Crystal & Symmetry & System & Functional & Remark & Work function [eV] \\
\hline
Ba2SrGa & P4/mmm & (110) surface, 11.6 Å film & HSE & - & 2.5 \\
Ti2CF2 & P-3m1 & sheet, 2 layers & LDA & - & 5.0 \\
La-Ir-Pt-Sn compound La3Ir2PtSn3 & P-62m, No. 189 & (10-10) slab, 19.4 Å film & r²SCAN & - & 2.7 \\
Pd-Cu-Ga compound Pd3CuGa2 & P4/mmm, No. 123 & (110) slab, 4.4 Å film & TM & doubtful & 4.7 \\
FeNi2 & I4/mmm & (110) surface, 8.7 Å film & r2SCAN+rVV10 & - & 4.8 \\
CuNi3Sn2Sb (copper nickel tin antimonide) & Cm, No. 8 & (010) slab, 9.9 Å film & HSE & - & 4.6 \\
Ni5SiSe2 & - & neutral Ni-on-Se antisite in a sheet, 32-atom cell & HSE & doubtful & 4.5 \\
L21 TiRu2Ge (110) & - & 10.6 Å film & GGA-PBEsol & - & 4.4 \\